Simulation summary

- an O vacancy near the interface of SiO2 on Si(001) (model 3), 0.4 Å into the amorphous SiO2 from interface 1, at a site bonded to 2 Si: HSE (remark: one site in one model) net spin magnetic moment in charge state +2 0.00 μ_B, shortest Si···Si separation across the vacancy, charge state +2 4.20 Å